At the HSE06 level, the Ru-Fe-Ga compound RuFe3Ga4 (P4/mmm) (remark: doubtful: it relaxed to a cell whose proportions differ from the given one's by over 8%) shows a calculated energy gap of 0.00 eV.